Simulation summary

GGA-PBEsol run on Cs2KMoBrCl5 (space group I4mm) (remark: doubtful) finished: electron effective mass m* = 1.74 m_0
r²SCAN run on trigonal AlGeO3 (space group P-31m) finished: electron effective mass m* = 0.43 m_0